Simulation summary

Compound	Space group	Functional	Formation energy [eV/atom]
Rb₂KCuF₆	Fm3̄m, No. 225	r²SCAN	-2.58